Simulation summary

[r²SCAN] Ba₂PtIrO₆ (C2/m, No. 12): Ba 5p orbital occupancy per atom = 5.9, centroid of the occupied Ba 5p PDOS (E_VBM = 0) = -11.79 eV, Pt 5d orbital occupancy per atom = 8.2, centroid of the occupied Pt 5d PDOS (E_VBM = 0) = -2.93 eV, Ir 5d orbital occupancy per atom = 6.2, centroid of the occupied Ir 5d PDOS (E_VBM = 0) = -5.01 eV
[r²SCAN+U] Ni₃Mn₂V(PO₄)₆ (P1, No. 1): P 3p orbital occupancy per atom = 1.0, centroid of the occupied P 3p PDOS (E_VBM = 0) = -5.51 eV, O 2p orbital occupancy per atom = 5.0, centroid of the occupied O 2p PDOS (E_VBM = 0) = -3.46 eV